Formula	Symmetry	Method	Result
Ni5ZnGa4	P4/mmm	DFT (r2SCAN)	interband part of Im ε(ω) at a photon energy of 3 eV 7.1; interband part of Im ε(ω) at a photon energy of 5 eV 8.7
CaAgSn	#187	DFT (r2SCAN)	interband part of Im ε(ω) at a photon energy of 3 eV 13; interband part of Im ε(ω) at a photon energy of 5 eV 5.2
Sr₂Rh₄GaSn₃	#115	DFT (r2SCAN)	interband part of Im ε(ω) at a photon energy of 3 eV 7.3; interband part of Im ε(ω) at a photon energy of 5 eV 4.5
RhCu₅Zn₂	#55	DFT (r2SCAN)	interband part of Im ε(ω) at a photon energy of 0.5 eV 123; interband part of Im ε(ω) at a photon energy of 0.75 eV 74; interband part of Im ε(ω) at a photon energy of 1 eV 39; interband part of Im ε(ω) at a photon energy of 1.25 eV 24; interband part of Im ε(ω) at a photon energy of 1.5 eV 21; interband part of Im ε(ω) at a photon energy of 2 eV 22
Ca5PdAu2	Pbam	DFT (r2SCAN)	interband part of Im ε(ω) at a photon energy of 3 eV 3.0; interband part of Im ε(ω) at a photon energy of 5 eV 4.1
Y6Pt2Te3S	C2/m	r2SCAN+rVV10	interband part of Im ε(ω) at a photon energy of 0.5 eV 49; interband part of Im ε(ω) at a photon energy of 0.75 eV 29; interband part of Im ε(ω) at a photon energy of 1 eV 19; interband part of Im ε(ω) at a photon energy of 1.25 eV 9.7; interband part of Im ε(ω) at a photon energy of 1.5 eV 4.5; interband part of Im ε(ω) at a photon energy of 2 eV 4.5
Hf₂PdZnGe₂	#26	DFT (r2SCAN)	interband part of Im ε(ω) at a photon energy of 3 eV 15; interband part of Im ε(ω) at a photon energy of 5 eV 12
La₃Pd₄Ag₂	#12	DFT (r2SCAN)	interband part of Im ε(ω) at a photon energy of 0.5 eV 58; interband part of Im ε(ω) at a photon energy of 0.75 eV 36; interband part of Im ε(ω) at a photon energy of 1 eV 29; interband part of Im ε(ω) at a photon energy of 1.25 eV 23; interband part of Im ε(ω) at a photon energy of 1.5 eV 19; interband part of Im ε(ω) at a photon energy of 2 eV 14
MgTiPdZn	F-43m	DFT (r2SCAN)	interband part of Im ε(ω) at a photon energy of 0.5 eV 34; interband part of Im ε(ω) at a photon energy of 0.75 eV 72; interband part of Im ε(ω) at a photon energy of 1 eV 51; interband part of Im ε(ω) at a photon energy of 1.25 eV 28; interband part of Im ε(ω) at a photon energy of 1.5 eV 22; interband part of Im ε(ω) at a photon energy of 2 eV 14
SrPdRuO₆	#149	DFT (r2SCAN)	interband part of Im ε(ω) at a photon energy of 3 eV 5.2; interband part of Im ε(ω) at a photon energy of 5 eV 3.0
Ir5InGa4	P4/mmm	DFT (r2SCAN)	interband part of Im ε(ω) at a photon energy of 3 eV 12; interband part of Im ε(ω) at a photon energy of 5 eV 7.6
Ba2Ag3GaGe4	P-4m2	DFT (r2SCAN)	interband part of Im ε(ω) at a photon energy of 3 eV 12; interband part of Im ε(ω) at a photon energy of 5 eV 6.2
CaGa	#63	DFT (r2SCAN)	interband part of Im ε(ω) at a photon energy of 3 eV 9.4; interband part of Im ε(ω) at a photon energy of 5 eV 5.6
Ca₅YZn₆	#65	DFT (r2SCAN)	interband part of Im ε(ω) at a photon energy of 0.5 eV 74; interband part of Im ε(ω) at a photon energy of 0.75 eV 29; interband part of Im ε(ω) at a photon energy of 1 eV 15; interband part of Im ε(ω) at a photon energy of 1.25 eV 9.3; interband part of Im ε(ω) at a photon energy of 1.5 eV 7.3; interband part of Im ε(ω) at a photon energy of 2 eV 9.2
La₂AgZn₃	#69	DFT (r2SCAN)	interband part of Im ε(ω) at a photon energy of 3 eV 6.0; interband part of Im ε(ω) at a photon energy of 5 eV 5.9
Nb₃S₄	#176	DFT (r2SCAN)	interband part of Im ε(ω) at a photon energy of 0.5 eV 20; interband part of Im ε(ω) at a photon energy of 0.75 eV 6.6; interband part of Im ε(ω) at a photon energy of 1 eV 4.4; interband part of Im ε(ω) at a photon energy of 1.25 eV 16; interband part of Im ε(ω) at a photon energy of 1.5 eV 18; interband part of Im ε(ω) at a photon energy of 2 eV 11